Calculated properties

Task: estimate the DFT (PBE) result for UScCoIr5 (space group P4/mmm).
Answer: enthalpy of formation -0.58 eV/atom

Task: estimate the r²SCAN+U result for PbFCl-type UOCl.
Answer: enthalpy of formation -2.96 eV/atom
In experiments on it, the formation enthalpy is -833.9 kJ/mol (298.15 K, solution calorimetry).

Q: What does DFT (PBEsol) give for UPt2Ge2 (space group P4/nmm)?
A: The enthalpy of formation is -0.50 eV/atom.

Q: What does DFT (PBE) give for Sr2Au3P2I (space group R-3m)?
A: The enthalpy of formation is -0.77 eV/atom.

Q: What does DFT (PBE) give for TiTa2B6 (space group P6/mmm)?
A: The enthalpy of formation is -0.81 eV/atom.

Task: estimate the DFT (PBE) result for LaFeSi (space group P4/nmm).
Answer: enthalpy of formation -0.58 eV/atom

Q: What does r2SCAN meta-GGA give for Na2CrO4 (space group Fd-3m)?
A: The enthalpy of formation is -2.04 eV/atom.
When Na2CrO4 (Cmcm) is measured, the formation enthalpy is -1342.2 kJ/mol, or -1.9873 eV/atom (298 K).

Q: What does r²SCAN+U give for MgFe3O6 (space group R3)?
A: The enthalpy of formation is -1.84 eV/atom.